Calculated properties

Within HSE06 with spin–orbit coupling, an In0.75Al0.25As0.75Sb0.25/Al0.75Ga0.25As0.25Sb0.75 heterostructure, pseudomorphic on GaSb(001) is found to have a conduction band step from In0.75Al0.25As0.75Sb0.25 to Al0.75Ga0.25As0.25Sb0.75 of 0.874 eV, a valence band step from Al0.75Ga0.25As0.25Sb0.75 to In0.75Al0.25As0.75Sb0.25 of -0.0914 eV, a calculated band gap Eg of In0.75Al0.25As0.75Sb0.25 of 0.531 eV and a calculated band gap Eg of Al0.75Ga0.25As0.25Sb0.75 of 1.31 eV.

an Al0.25Ga0.75As0.5625P0.375Sb0.0625/In0.125Al0.6875Ga0.1875P heterostructure, pseudomorphic on GaAs(001) was studied in HSE06 with spin–orbit coupling, where its conduction band step from Al0.25Ga0.75As0.5625P0.375Sb0.0625 to In0.125Al0.6875Ga0.1875P equals -0.448 eV, its valence band step from In0.125Al0.6875Ga0.1875P to Al0.25Ga0.75As0.5625P0.375Sb0.0625 equals 0.613 eV, its calculated band gap Eg of Al0.25Ga0.75As0.5625P0.375Sb0.0625 equals 1.76 eV and its calculated band gap Eg of In0.125Al0.6875Ga0.1875P equals 1.93 eV.

a ZnTe/ZnS1−xTex (x = 0.6875) heterostructure, pseudomorphic on InP(001) was studied in HSE06 with spin–orbit coupling, where its conduction band step from ZnTe to ZnS0.3125Te0.6875 equals -0.573 eV, its valence band step from ZnS0.3125Te0.6875 to ZnTe equals 0.304 eV, its calculated band gap Eg of ZnTe equals 2.02 eV and its calculated band gap Eg of ZnS0.3125Te0.6875 equals 1.75 eV.

Within HSE06 with spin–orbit coupling, a GaP/GaAs1−xPx (x = 0.6875) heterostructure, pseudomorphic on GaP(001) is found to have a conduction band step from GaP to GaAs0.3125P0.6875 of -0.00948 eV, a valence band step from GaAs0.3125P0.6875 to GaP of -0.270 eV, a calculated band gap Eg of GaP of 2.22 eV and a calculated band gap Eg of GaAs0.3125P0.6875 of 1.94 eV.

a KxAg1−xNbO3 (x = 0.5)/La0.5Y0.5Al0.5Sc0.5O3 heterostructure, pseudomorphic on SrTiO3(001) was studied in a dielectric-dependent hybrid with spin–orbit coupling (remark: this method failed a lab check: barrier for electrons), where its conduction band step from K0.5Ag0.5NbO3 to La0.5Y0.5Al0.5Sc0.5O3 equals 3.41 eV.

Within HSE06 with spin–orbit coupling, Si0.875Sn0.125/Si on Si(001) is found to have a conduction band step from Si0.875Sn0.125 to Si of 0.0326 eV, a valence band step from Si to Si0.875Sn0.125 of 0.490 eV, a calculated band gap Eg of Si0.875Sn0.125 of 0.600 eV and a calculated band gap Eg of Si of 1.12 eV.

Within HSE06 with spin–orbit coupling, an InAs/Al0.375Ga0.625As0.1875Sb0.8125 heterostructure, pseudomorphic on InAs(001) is found to have a conduction band step from InAs to Al0.375Ga0.625As0.1875Sb0.8125 of 1.07 eV, a valence band step from Al0.375Ga0.625As0.1875Sb0.8125 to InAs of -0.385 eV, a calculated band gap Eg of InAs of 0.300 eV and a calculated band gap Eg of Al0.375Ga0.625As0.1875Sb0.8125 of 0.981 eV.

an In0.1875Al0.0625Ga0.75As/InxGa1−xAs (x = 0.0625) heterostructure, pseudomorphic on GaAs(001) was studied in HSE06 with spin–orbit coupling, where its conduction band step from In0.1875Al0.0625Ga0.75As to In0.0625Ga0.9375As equals 0.0545 eV, its valence band step from In0.0625Ga0.9375As to In0.1875Al0.0625Ga0.75As equals 0.0152 eV, its calculated band gap Eg of In0.1875Al0.0625Ga0.75As equals 1.12 eV and its calculated band gap Eg of In0.0625Ga0.9375As equals 1.19 eV.

Within HSE06 with spin–orbit coupling, a GaAs/In0.3125Al0.25Ga0.4375As0.25P0.75 heterostructure, pseudomorphic on GaAs(001) is found to have a conduction band step from GaAs to In0.3125Al0.25Ga0.4375As0.25P0.75 of 0.291 eV, a valence band step from In0.3125Al0.25Ga0.4375As0.25P0.75 to GaAs of 0.466 eV, a calculated band gap Eg of GaAs of 1.30 eV and a calculated band gap Eg of In0.3125Al0.25Ga0.4375As0.25P0.75 of 2.06 eV.

a BaTiO3/BaZrxTi1−xO3 (x = 0.25) heterostructure, pseudomorphic on SmScO3(001) was studied in a dielectric-dependent hybrid with spin–orbit coupling (remark: this method failed a lab check: barrier for electrons), where its conduction band step from BaTiO3 to BaZr0.25Ti0.75O3 equals -0.168 eV.

Within HSE06 with spin–orbit coupling, In0.3125Ga0.6875As/In0.25Al0.3125Ga0.4375P on GaAs(001) is found to have a conduction band step from In0.3125Ga0.6875As to In0.25Al0.3125Ga0.4375P of 0.426 eV, a valence band step from In0.25Al0.3125Ga0.4375P to In0.3125Ga0.6875As of 0.680 eV, a calculated band gap Eg of In0.3125Ga0.6875As of 0.878 eV and a calculated band gap Eg of In0.25Al0.3125Ga0.4375P of 1.98 eV.

Within a dielectric-dependent hybrid with spin–orbit coupling, a SrSnxTi1−xO3 (x = 0.25)/KTaO3 heterostructure, pseudomorphic on SrTiO3(001) (remark: this method failed a lab check: barrier for electrons) is found to have a conduction band step from SrSn0.25Ti0.75O3 to KTaO3 of -0.192 eV.

Within HSE06 with spin–orbit coupling, an In0.8125Al0.1875As0.1875P0.8125/InAs1−xPx (x = 0.1875) heterostructure, pseudomorphic on InP(001) is found to have a conduction band step from In0.8125Al0.1875As0.1875P0.8125 to InAs0.8125P0.1875 of -0.547 eV, a valence band step from InAs0.8125P0.1875 to In0.8125Al0.1875As0.1875P0.8125 of -0.461 eV, a calculated band gap Eg of In0.8125Al0.1875As0.1875P0.8125 of 1.52 eV and a calculated band gap Eg of InAs0.8125P0.1875 of 0.511 eV.

Within HSE06 with spin–orbit coupling, an InxAl1−xN (x = 0.125)/AlN heterostructure, pseudomorphic on AlN(0001) is found to have a conduction band step from In0.125Al0.875N to AlN of 0.869 eV, a calculated band gap Eg of In0.125Al0.875N of 4.46 eV and a calculated band gap Eg of AlN of 5.64 eV.

an AlP/AlAs heterostructure, pseudomorphic on GaAs(110) was studied in HSE06 with spin–orbit coupling, where its conduction band step from AlP to AlAs equals 0.287 eV, its valence band step from AlAs to AlP equals -0.366 eV, its calculated band gap Eg of AlP equals 2.05 eV and its calculated band gap Eg of AlAs equals 1.97 eV.

Within HSE06 with spin–orbit coupling, a Si0.84375Ge0.125Sn0.03125/Si1−xGex (x = 0.25) heterostructure, pseudomorphic on Si(001) is found to have a conduction band step from Si0.84375Ge0.125Sn0.03125 to Si0.75Ge0.25 of 0.0496 eV, a valence band step from Si0.75Ge0.25 to Si0.84375Ge0.125Sn0.03125 of -0.00790 eV, a calculated band gap Eg of Si0.84375Ge0.125Sn0.03125 of 0.894 eV and a calculated band gap Eg of Si0.75Ge0.25 of 0.935 eV.

a GaAs1−xSbx (x = 0.0625)/AlAs heterostructure, pseudomorphic on GaAs0.9375P0.0625(001) was studied in HSE06 with spin–orbit coupling, where its conduction band step from GaAs0.9375Sb0.0625 to AlAs equals 0.101 eV, its valence band step from AlAs to GaAs0.9375Sb0.0625 equals 0.706 eV, its calculated band gap Eg of GaAs0.9375Sb0.0625 equals 1.14 eV and its calculated band gap Eg of AlAs equals 1.95 eV.

Al0.25Ga0.75As/Al0.875Ga0.125As on Al0.875Ga0.125As(001) was studied in HSE06 with spin–orbit coupling, where its conduction band step from Al0.25Ga0.75As to Al0.875Ga0.125As equals 0.00982 eV, its valence band step from Al0.875Ga0.125As to Al0.25Ga0.75As equals 0.375 eV, its calculated band gap Eg of Al0.25Ga0.75As equals 1.60 eV and its calculated band gap Eg of Al0.875Ga0.125As equals 1.98 eV.

Within HSE06 with spin–orbit coupling, Al0.3125Ga0.6875As0.9375Sb0.0625/In0.625Ga0.375As on InP(001) is found to have a conduction band step from Al0.3125Ga0.6875As0.9375Sb0.0625 to In0.625Ga0.375As of -0.547 eV, a valence band step from In0.625Ga0.375As to Al0.3125Ga0.6875As0.9375Sb0.0625 of 0.0400 eV, a calculated band gap Eg of Al0.3125Ga0.6875As0.9375Sb0.0625 of 1.04 eV and a calculated band gap Eg of In0.625Ga0.375As of 0.536 eV.

In0.125Ga0.875Sb/In0.5Al0.5As0.3125Sb0.6875 on In0.375Al0.625Sb(001) was studied in HSE06 with spin–orbit coupling, where its conduction band step from In0.125Ga0.875Sb to In0.5Al0.5As0.3125Sb0.6875 equals 0.282 eV, its valence band step from In0.5Al0.5As0.3125Sb0.6875 to In0.125Ga0.875Sb equals 0.364 eV, its calculated band gap Eg of In0.125Ga0.875Sb equals 0.118 eV and its calculated band gap Eg of In0.5Al0.5As0.3125Sb0.6875 equals 0.764 eV.

a ZnS1−xTex (x = 0.1875)/ZnSe heterostructure, pseudomorphic on ZnSe(001) was studied in HSE06 with spin–orbit coupling, where its conduction band step from ZnS0.8125Te0.1875 to ZnSe equals -0.0888 eV, its valence band step from ZnSe to ZnS0.8125Te0.1875 equals 0.0969 eV, its calculated band gap Eg of ZnS0.8125Te0.1875 equals 2.32 eV and its calculated band gap Eg of ZnSe equals 2.32 eV.

Within HSE06 with spin–orbit coupling, Mg0.125Zn0.875O/Cd0.0625Zn0.9375O on GaN(0001) is found to have a conduction band step from Mg0.125Zn0.875O to Cd0.0625Zn0.9375O of -0.334 eV, a calculated band gap Eg of Mg0.125Zn0.875O of 2.73 eV and a calculated band gap Eg of Cd0.0625Zn0.9375O of 2.26 eV.

Within HSE06 with spin–orbit coupling, a ZnxCd1−xSe (x = 0.5625)/Zn0.4375Cd0.1875Mg0.375Se heterostructure, pseudomorphic on Zn0.625Cd0.375Se(001) is found to have a conduction band step from Zn0.5625Cd0.4375Se to Zn0.4375Cd0.1875Mg0.375Se of 0.346 eV, a valence band step from Zn0.4375Cd0.1875Mg0.375Se to Zn0.5625Cd0.4375Se of 0.323 eV, a calculated band gap Eg of Zn0.5625Cd0.4375Se of 1.80 eV and a calculated band gap Eg of Zn0.4375Cd0.1875Mg0.375Se of 2.47 eV.

Within HSE06 with spin–orbit coupling, In0.625Al0.0625Ga0.3125As/In0.75Al0.25As0.9375Sb0.0625 on GaP0.25Sb0.75(001) is found to have a conduction band step from In0.625Al0.0625Ga0.3125As to In0.75Al0.25As0.9375Sb0.0625 of 0.192 eV, a valence band step from In0.75Al0.25As0.9375Sb0.0625 to In0.625Al0.0625Ga0.3125As of -0.0290 eV, a calculated band gap Eg of In0.625Al0.0625Ga0.3125As of 0.589 eV and a calculated band gap Eg of In0.75Al0.25As0.9375Sb0.0625 of 0.751 eV.